Relaxed structures from a DFT study of Ge on Sb's site at the Ga core of the 90° Shockley partial in GaSb (F-43m)

They can include metastable forms and reference structures, such as a clean host or a free molecule. Learned potentials proposed many of the starting structures, and made any amorphous part.

The defect in the dipole's cell (Ga288GeSb287), relaxed in r2SCAN:
576
Lattice="21.2393 -21.3152 0.0118 23.7565 21.3152 -0.032 0 0 17.3492" pbc="T T T"
Sb 22.12 -18.207 0.012
Ga 24.598 -17.311 0.01
Sb 24.486 -14.654 0.007
Sb 16.971 -14.632 0.009
Ga 19.482 -13.745 0.012
Ga 26.954 -13.722 0.002
Sb 11.884 -11.085 0.017
Sb 19.44 -11.083 0.007
Sb 26.917 -11.08 -0.001
Ga 21.95 -10.204 0.005
Sb 29.424 -7.568 -0.005
Sb 21.979 -7.544 0.005
Ga 24.486 -6.657 0.002
Ga 31.916 -6.707 0.016
Ga 9.315 -6.605 0.001
Ga 16.966 -6.633 0.002
Sb 31.963 -4.055 0.015
Sb 24.604 -3.995 0.001
Sb 9.265 -3.939 0.004
Ga 4.155 -3.106 0.016
Ga 19.622 -3.114 -0.007
Ga 27.115 -3.1 -0.006
Sb 20 -0.466 -0.003
Ga 1.233 0.45 0.032
Sb 22.852 3.101 -0.004
Sb 38.349 3.065 0.004
Sb 15.518 3.219 -0.001
Ga 17.993 4.047 -0.002
Ga 25.375 4.01 -0.005
Ga 40.846 4.023 -0.011
Sb 33.099 6.61 0.022
Sb 18.067 6.682 0.005
Sb 25.5 6.668 -0.003
Ga 35.628 7.536 -0.007
Ga 20.55 7.561 -0.003
Ga 28.022 7.55 0.001
Sb 13.123 10.175 -0.016
Sb 20.575 10.209 0.002
Sb 28.067 10.215 -0.002
Ga 15.608 11.04 0.025
Ga 23.062 11.107 -0.008
Ga 30.585 11.105 0.01
Sb 23.024 13.764 -0.01
Sb 30.565 13.775 -0.006
Ga 18.054 14.571 -0.015
Ga 25.518 14.656 -0.012
Sb 25.412 17.315 -0.019
Ga 20.403 18.182 -0.017
Sb 3.776 -0.449 0.093
Ga 8.612 0.419 0.068
Ga 33.072 3.915 0.068
Sb 15.582 13.678 0.066
Ga 34.463 -3.263 0.188
Ga 14.951 0.653 0.312
Sb 34.984 -0.682 0.695
Ga 12.658 0.636 1.319
Sb 37.623 -0.657 1.918
Sb 13.223 -3.858 1.97
Sb 11.875 3.133 2.02
Sb 30.625 -11.106 2.145
Ga 13.189 -6.542 2.085
Ga 15.848 -3.067 2.132
Sb 31.101 -0.499 2.12
Sb 23.722 -0.446 2.148
Ga 26.273 0.459 2.091
Ga 42.514 0.473 2.138
Ga 7.035 4.048 2.117
Ga 14.286 4.129 2.131
Ga 9.418 7.58 2.098
Sb 21.653 17.288 2.15
Ga 24.124 18.193 2.147
Sb 18.387 -18.191 2.178
Ga 20.879 -17.292 2.181
Sb 20.75 -14.639 2.176
Sb 28.188 -14.627 2.152
Ga 15.656 -13.783 2.177
Ga 23.244 -13.756 2.173
Sb 15.646 -11.094 2.164
Sb 23.198 -11.1 2.169
Ga 33.125 -10.293 2.16
Ga 10.626 -10.15 2.19
Ga 18.172 -10.202 2.179
Ga 25.688 -10.205 2.171
Sb 33.112 -7.666 2.165
Sb 25.712 -7.553 2.169
Sb 10.643 -7.455 2.171
Sb 18.207 -7.53 2.18
Ga 20.733 -6.657 2.176
Ga 28.206 -6.677 2.161
Sb 5.471 -3.966 2.189
Sb 20.851 -3.993 2.175
Sb 28.299 -4.019 2.162
Ga 38.003 -3.273 2.167
Ga 30.793 -3.158 2.187
Ga 23.379 -3.097 2.164
Ga 7.991 -3.029 2.209
Sb 16.401 -0.443 2.236
Ga 18.89 0.439 2.197
Ga 5.089 0.453 2.245
Sb 4.596 3.097 2.168
Sb 19.147 3.096 2.17
Sb 26.634 3.106 2.151
Ga 36.934 3.866 2.166
Ga 21.642 3.997 2.168
Ga 29.205 3.969 2.159
Sb 29.296 6.644 2.161
Sb 36.884 6.575 2.154
Sb 14.349 6.743 2.168
Sb 21.763 6.654 2.166
Ga 31.841 7.511 2.204
Ga 16.845 7.551 2.174
Ga 24.261 7.561 2.166
Sb 16.852 10.185 2.189
Sb 24.306 10.222 2.165
Sb 31.872 10.206 2.177
Ga 19.329 11.082 2.17
Ga 26.812 11.117 2.164
Sb 19.29 13.73 2.169
Sb 26.791 13.781 2.16
Ga 21.765 14.634 2.16
Ga 29.303 14.683 2.163
Sb 23.776 20.853 2.156
Ga 35.586 -6.819 2.275
Sb 34.287 3.011 2.29
Sb 35.558 -4.187 2.375
Sb 7.679 -0.365 2.405
Ga 33.546 0.445 2.611
Sb 12.671 -0.387 3.863
Ga 12.09 -2.99 4.207
Sb 41.227 -0.464 4.244
Ga 29.868 0.447 4.241
Ga 38.653 0.454 4.2
Ga 10.677 4.092 4.218
Sb 22.128 -18.204 4.348
Ga 24.605 -17.306 4.349
Sb 24.479 -14.657 4.342
Sb 16.968 -14.646 4.34
Ga 19.48 -13.758 4.343
Ga 26.959 -13.771 4.335
Sb 19.444 -11.097 4.34
Sb 26.904 -11.125 4.335
Ga 29.387 -10.259 4.32
Ga 14.396 -10.153 4.329
Ga 21.952 -10.215 4.339
Sb 21.985 -7.555 4.336
Sb 29.379 -7.625 4.329
Sb 14.411 -7.462 4.3
Ga 31.879 -6.854 4.333
Ga 24.487 -6.658 4.335
Sb 31.878 -4.236 4.33
Sb 24.602 -4.001 4.328
Ga 4.128 -3.12 4.346
Ga 19.615 -3.09 4.347
Ga 27.107 -3.109 4.326
Sb 3.761 -0.46 4.349
Sb 27.38 -0.454 4.301
Ga 1.252 0.458 4.326
Sb 15.439 3.094 4.277
Sb 22.867 3.103 4.332
Sb 38.318 3.099 4.319
Sb 8.205 3.218 4.322
Ga 17.924 3.978 4.333
Ga 25.392 4.006 4.323
Ga 40.842 4.01 4.306
Sb 18.036 6.634 4.341
Sb 10.655 6.724 4.253
Sb 25.516 6.671 4.327
Ga 20.525 7.529 4.333
Ga 35.629 7.515 4.334
Ga 13.128 7.589 4.335
Ga 28.039 7.563 4.326
Sb 13.117 10.214 4.34
Sb 20.561 10.182 4.333
Sb 28.09 10.237 4.327
Ga 23.048 11.092 4.333
Ga 30.614 11.147 4.335
Sb 23.013 13.749 4.329
Sb 30.626 13.835 4.326
Ga 18.053 14.593 4.347
Ga 25.506 14.641 4.325
Sb 25.393 17.299 4.316
Ga 20.41 18.199 4.314
Sb 11.883 -11.101 4.352
Ga 16.958 -6.608 4.351
Ga 9.397 -6.501 4.351
Sb 39.217 -4.074 4.361
Sb 17.045 -3.936 4.358
Sb 9.42 -3.79 4.354
Sb 19.983 -0.442 4.418
Ga 15.154 0.421 4.386
Ga 22.532 0.451 4.356
Sb 30.433 3.064 4.356
Sb 33.092 6.597 4.405
Ga 15.618 11.026 4.366
Sb 15.602 13.654 4.406
Ga 34.288 -3.291 4.541
Ga 33.055 3.901 4.465
Ga 8.789 0.65 4.679
Sb 33.799 -0.696 5.066
Ga 11.074 0.635 5.689
Sb 31.147 -0.672 6.261
Sb 37.665 -0.504 6.432
Ga 42.493 0.458 6.418
Sb 11.822 3.128 6.371
Ga 9.428 7.565 6.442
Sb 18.359 -18.202 6.512
Ga 20.859 -17.307 6.516
Sb 20.737 -14.65 6.516
Sb 28.186 -14.618 6.52
Ga 23.234 -13.768 6.514
Ga 15.704 -13.738 6.51
Sb 15.673 -11.069 6.495
Sb 23.187 -11.111 6.511
Sb 30.63 -11.111 6.487
Ga 33.116 -10.259 6.521
Ga 10.627 -10.164 6.522
Ga 18.195 -10.194 6.508
Ga 25.677 -10.222 6.501
Sb 25.694 -7.572 6.505
Sb 33.107 -7.632 6.529
Sb 10.637 -7.469 6.522
Sb 18.229 -7.533 6.503
Ga 20.752 -6.658 6.505
Ga 28.187 -6.714 6.5
Ga 13.174 -6.553 6.492
Sb 28.248 -4.07 6.503
Sb 5.435 -4.002 6.509
Sb 20.876 -4 6.501
Sb 13.216 -3.86 6.481
Ga 30.737 -3.273 6.479
Ga 37.961 -3.17 6.509
Ga 7.937 -3.056 6.505
Ga 23.401 -3.102 6.502
Sb 23.747 -0.453 6.514
Ga 26.254 0.477 6.492
Sb 4.595 3.112 6.508
Sb 19.124 3.087 6.507
Sb 26.616 3.12 6.502
Ga 14.307 3.994 6.463
Ga 21.634 3.984 6.497
Ga 29.166 4.006 6.495
Ga 37.039 3.993 6.526
Ga 7.045 4.062 6.518
Sb 14.33 6.645 6.484
Sb 21.757 6.646 6.501
Sb 29.281 6.67 6.505
Sb 36.95 6.661 6.502
Ga 16.816 7.518 6.51
Ga 24.26 7.546 6.496
Ga 31.818 7.548 6.541
Sb 16.842 10.161 6.532
Sb 24.302 10.207 6.499
Sb 31.862 10.229 6.515
Ga 19.326 11.054 6.503
Ga 26.808 11.097 6.497
Sb 19.299 13.701 6.499
Sb 26.779 13.76 6.492
Ga 21.764 14.641 6.496
Ga 29.288 14.652 6.49
Sb 21.659 17.301 6.487
Ga 24.133 18.205 6.486
Sb 23.801 20.868 6.462
Ga 35.594 -6.807 6.58
Sb 35.565 -4.175 6.648
Ga 15.811 -3.015 6.553
Sb 7.34 -0.439 6.611
Ga 18.671 0.444 6.58
Ga 4.861 0.45 6.554
Sb 34.519 3.063 6.635
Sb 16.07 -0.354 6.735
Ga 35.237 0.49 6.944
Sb 11.072 -0.418 8.205
Ga 30.132 0.45 8.543
Sb 14.443 -7.51 8.643
Ga 11.728 -3.013 8.571
Sb 27.546 -0.458 8.595
Sb 41.386 -0.467 8.625
Ga 38.902 0.437 8.552
Sb 30.471 3.093 8.636
Ga 10.691 4.072 8.56
Sb 10.647 6.702 8.61
Ga 13.132 7.545 8.649
Sb 22.12 -18.207 8.687
Ga 24.598 -17.311 8.686
Sb 24.486 -14.653 8.682
Sb 16.971 -14.633 8.686
Ga 19.482 -13.747 8.687
Ga 26.954 -13.721 8.676
Sb 11.882 -11.09 8.697
Sb 19.441 -11.085 8.685
Sb 26.917 -11.079 8.674
Ga 14.406 -10.186 8.669
Ga 21.951 -10.205 8.681
Ga 29.41 -10.215 8.655
Sb 29.424 -7.568 8.669
Sb 21.981 -7.544 8.682
Ga 24.488 -6.657 8.677
Ga 31.916 -6.706 8.69
Ga 9.314 -6.62 8.697
Ga 16.982 -6.645 8.675
Sb 31.963 -4.055 8.69
Sb 39.207 -4.103 8.653
Sb 9.221 -3.954 8.697
Sb 17.101 -3.984 8.673
Sb 24.604 -3.995 8.679
Ga 4.156 -3.105 8.694
Ga 19.649 -3.112 8.676
Ga 27.114 -3.1 8.67
Sb 20.005 -0.463 8.677
Ga 1.232 0.449 8.707
Ga 22.517 0.454 8.658
Sb 8.268 3.102 8.658
Sb 22.854 3.102 8.671
Sb 38.349 3.065 8.679
Sb 15.517 3.222 8.676
Ga 33.072 3.914 8.743
Ga 17.994 4.048 8.675
Ga 25.377 4.01 8.67
Ga 40.846 4.022 8.665
Sb 33.098 6.607 8.698
Sb 18.067 6.682 8.68
Sb 25.5 6.668 8.672
Ga 28.022 7.549 8.676
Ga 35.628 7.53 8.669
Ga 20.55 7.561 8.672
Sb 13.123 10.175 8.658
Sb 20.575 10.209 8.676
Sb 28.065 10.214 8.673
Ga 15.608 11.039 8.699
Ga 23.062 11.108 8.667
Ga 30.584 11.101 8.687
Sb 15.582 13.677 8.741
Sb 23.025 13.764 8.664
Sb 30.561 13.771 8.671
Ga 18.054 14.571 8.659
Ga 25.518 14.656 8.663
Sb 25.413 17.315 8.656
Ga 20.404 18.182 8.657
Sb 3.774 -0.449 8.771
Ga 8.601 0.423 8.752
Ga 34.463 -3.262 8.862
Ga 14.949 0.659 9.015
Sb 34.984 -0.682 9.37
Ga 12.661 0.637 10.031
Sb 37.624 -0.658 10.593
Sb 13.22 -3.85 10.715
Sb 11.877 3.136 10.703
Sb 28.187 -14.626 10.827
Ga 23.243 -13.755 10.848
Sb 23.198 -11.1 10.845
Sb 30.626 -11.105 10.819
Ga 33.125 -10.293 10.834
Ga 25.688 -10.205 10.846
Sb 33.112 -7.666 10.839
Sb 25.712 -7.552 10.845
Ga 28.206 -6.676 10.836
Ga 13.186 -6.54 10.781
Sb 28.299 -4.019 10.838
Ga 38.003 -3.273 10.841
Ga 15.852 -3.062 10.829
Ga 23.379 -3.097 10.845
Sb 31.101 -0.499 10.795
Sb 23.722 -0.446 10.826
Ga 26.272 0.459 10.767
Ga 42.513 0.473 10.813
Sb 4.596 3.098 10.844
Sb 19.148 3.098 10.846
Sb 26.634 3.106 10.826
Ga 36.934 3.866 10.841
Ga 21.643 3.997 10.843
Ga 29.205 3.969 10.834
Ga 7.034 4.05 10.796
Ga 14.288 4.132 10.811
Sb 29.296 6.644 10.837
Sb 36.884 6.575 10.832
Sb 14.35 6.745 10.844
Sb 21.764 6.654 10.841
Ga 9.418 7.581 10.774
Ga 16.845 7.551 10.849
Ga 24.261 7.561 10.841
Sb 24.305 10.221 10.84
Ga 19.33 11.082 10.845
Ga 26.811 11.116 10.84
Sb 19.29 13.73 10.843
Sb 26.791 13.78 10.835
Ga 21.765 14.634 10.835
Ga 29.301 14.682 10.844
Sb 21.653 17.288 10.824
Ga 24.124 18.193 10.822
Sb 23.776 20.853 10.832
Sb 18.387 -18.191 10.853
Ga 20.878 -17.292 10.856
Sb 20.75 -14.639 10.852
Ga 15.655 -13.783 10.856
Sb 15.646 -11.094 10.852
Ga 10.626 -10.151 10.87
Ga 18.172 -10.202 10.855
Sb 10.641 -7.455 10.863
Sb 18.207 -7.53 10.865
Ga 35.587 -6.819 10.949
Ga 20.733 -6.657 10.852
Sb 5.466 -3.967 10.871
Sb 20.851 -3.993 10.866
Ga 30.793 -3.158 10.862
Ga 7.985 -3.034 10.923
Sb 16.405 -0.439 10.925
Ga 18.894 0.441 10.878
Ga 5.088 0.453 10.922
Ga 31.841 7.511 10.88
Sb 16.853 10.186 10.863
Sb 31.871 10.205 10.854
Sb 35.559 -4.187 11.049
Sb 34.287 3.012 10.966
Sb 7.676 -0.367 11.088
Ga 33.546 0.446 11.286
Sb 12.68 -0.419 12.556
Sb 41.227 -0.464 12.919
Ga 29.868 0.448 12.916
Ga 38.653 0.454 12.875
Ga 10.676 4.095 12.899
Sb 10.654 6.726 12.929
Sb 22.127 -18.203 13.024
Ga 24.605 -17.306 13.024
Sb 24.479 -14.656 13.017
Sb 16.968 -14.646 13.018
Ga 19.48 -13.756 13.018
Ga 26.959 -13.77 13.011
Sb 11.884 -11.095 13.032
Sb 19.443 -11.095 13.017
Sb 26.904 -11.124 13.01
Ga 29.387 -10.258 12.994
Ga 21.952 -10.214 13.014
Ga 14.39 -10.128 13.01
Sb 21.983 -7.554 13.014
Sb 29.379 -7.624 13.004
Sb 14.394 -7.436 13.007
Ga 31.879 -6.854 13.008
Ga 24.485 -6.658 13.01
Ga 16.941 -6.595 13.023
Ga 9.395 -6.489 13.047
Sb 31.879 -4.236 13.005
Sb 39.216 -4.074 13.036
Sb 24.603 -4.001 13.007
Sb 9.451 -3.784 13.043
Ga 4.123 -3.121 13.026
Ga 19.586 -3.092 13.029
Ga 27.107 -3.109 13.002
Ga 12.184 -3.042 13.045
Sb 3.76 -0.46 13.025
Sb 27.38 -0.454 12.977
Ga 22.528 0.45 13.033
Ga 1.252 0.459 13.002
Sb 15.443 3.095 12.954
Sb 22.865 3.101 13.008
Sb 30.433 3.064 13.031
Sb 38.319 3.099 12.994
Sb 8.205 3.217 12.997
Ga 17.926 3.979 13.01
Ga 25.391 4.005 12.998
Ga 40.842 4.01 12.981
Sb 18.037 6.634 13.016
Sb 25.515 6.67 13.002
Ga 20.525 7.529 13.008
Ga 35.629 7.52 13.011
Ga 13.128 7.59 13.011
Ga 28.038 7.563 13.001
Sb 13.117 10.215 13.015
Sb 20.561 10.182 13.008
Sb 28.09 10.236 13.002
Ga 15.618 11.026 13.041
Ga 23.047 11.092 13.008
Ga 30.613 11.149 13.013
Sb 23.013 13.749 13.004
Sb 30.627 13.836 13.004
Ga 18.053 14.593 13.021
Ga 25.505 14.641 13.001
Sb 25.389 17.298 12.992
Ga 20.41 18.199 12.988
Sb 17.009 -3.925 13.071
Sb 19.979 -0.445 13.099
Ga 15.146 0.424 13.076
Ga 33.055 3.903 13.14
Sb 33.093 6.599 13.081
Sb 15.602 13.654 13.08
Ga 34.288 -3.291 13.216
Ga 8.799 0.649 13.355
Sb 33.8 -0.696 13.74
Ga 11.085 0.627 14.371
Sb 31.148 -0.672 14.936
Sb 11.827 3.126 15.044
Sb 37.665 -0.505 15.107
Ga 42.493 0.458 15.093
Ga 14.309 3.997 15.138
Ga 9.428 7.567 15.117
Sb 23.801 20.868 15.137
Sb 18.36 -18.202 15.187
Ga 20.859 -17.306 15.191
Sb 20.737 -14.649 15.191
Sb 28.186 -14.617 15.195
Ga 23.234 -13.768 15.189
Ga 15.703 -13.732 15.184
Sb 15.67 -11.062 15.168
Sb 23.186 -11.111 15.186
Sb 30.629 -11.109 15.161
Ga 33.117 -10.259 15.196
Ga 18.191 -10.185 15.182
Ga 25.676 -10.222 15.176
Ga 10.631 -10.137 15.197
Sb 25.693 -7.572 15.18
Sb 33.108 -7.631 15.204
Sb 18.218 -7.524 15.177
Sb 10.671 -7.443 15.198
Ga 20.742 -6.657 15.18
Ga 28.187 -6.714 15.175
Ga 13.173 -6.363 15.167
Sb 28.249 -4.07 15.178
Sb 5.437 -4.001 15.185
Sb 20.867 -3.998 15.175
Ge 13.212 -3.863 15.151
Ga 30.739 -3.273 15.154
Ga 37.961 -3.171 15.184
Ga 7.944 -3.069 15.176
Ga 15.611 -3.071 15.232
Ga 23.393 -3.103 15.177
Sb 23.746 -0.454 15.189
Ga 4.867 0.451 15.228
Ga 26.253 0.477 15.167
Sb 4.596 3.112 15.183
Sb 19.12 3.076 15.182
Sb 26.616 3.121 15.177
Ga 21.628 3.98 15.172
Ga 29.167 4.008 15.17
Ga 37.04 3.995 15.201
Ga 7.046 4.062 15.192
Sb 14.331 6.648 15.159
Sb 21.756 6.643 15.176
Sb 29.283 6.673 15.179
Sb 36.95 6.663 15.176
Ga 16.817 7.519 15.185
Ga 24.258 7.544 15.171
Ga 31.82 7.555 15.216
Sb 16.843 10.162 15.207
Sb 24.301 10.205 15.173
Sb 31.869 10.237 15.189
Ga 19.326 11.055 15.177
Ga 26.807 11.096 15.171
Sb 19.299 13.702 15.174
Sb 26.778 13.759 15.167
Ga 21.764 14.641 15.17
Ga 29.286 14.653 15.165
Sb 21.657 17.301 15.162
Ga 24.131 18.205 15.161
Ga 35.595 -6.807 15.254
Sb 35.566 -4.175 15.323
Sb 7.343 -0.447 15.281
Ga 18.648 0.431 15.256
Sb 34.52 3.064 15.31
Sb 16.055 -0.402 15.406
Ga 35.237 0.491 15.619
Sb 11.069 -0.455 16.866
Ga 11.815 -3.073 17.06
Ga 38.902 0.437 17.227
Ga 30.132 0.451 17.218
Ga 10.693 4.074 17.228
Ga 14.402 -10.163 17.336
Ga 29.41 -10.214 17.33
Sb 14.428 -7.486 17.281
Sb 39.207 -4.103 17.328
Sb 17.069 -3.973 17.309
Sb 27.547 -0.458 17.269
Sb 41.385 -0.467 17.299
Ga 22.512 0.453 17.331
Sb 8.27 3.1 17.329
Sb 30.471 3.093 17.31
Sb 10.646 6.704 17.283
Ga 13.132 7.546 17.323
